Formula  Space group  Case  Functional  Remark  Vertical photoionization energy for hole emission from charge state +1 [eV]
cubic Y$_{2}$O$_{3}$  Ia-3, no. 206  Y vacancy, on the Y site with 6 O neighbours at a mean 2.28 Å, net spin 2 μB at charge +1 and 1 μB at charge 0  DFT-r2SCAN  the host also self-traps holes; such energies were too low in their lab check  0.88